First-principles data

Task: estimate the ωB97M-V//r2SCAN+rVV10 result for the reaction Si2H6(g) + Cl* → SiH3* + SiH3Cl(g) (exchange with a surface group; the two bonds swap partners) at a surface Si atom on Cl-covered Si(001)-2×1 (surface supercell of 2.36 nm²) (remark: not checked against measurements).
Answer: energy of adsorption before reaction, with negative values for bound states -0.25 eV, energy of reaction between isolated reactants and isolated products -0.37 eV and reaction energy ΔE, separated reactants → adsorbed products (before desorption) -0.42 eV

Task: estimate the ωB97M-V//r2SCAN+rVV10 with a CCSD(T) cluster correction result for the reaction O-SiH(NMe2)2* + OH → O-Si(NMe2)2(OH)* + H (ligand's substitution by a radical; following O-H* + SiH(NMe2)3 → O-SiH(NMe2)2* + HNMe2; the grafted Si is bonded to one O of the surface) on α-cristobalite SiO2(101) surface with a single-silanol density of 4.9 nm⁻² (surface supercell of 1.63 nm²) (remark: not checked against measurements; the surface has already gained unpaired spins).
Answer: energy of adsorption before reaction, with negative values for bound states -1.37 eV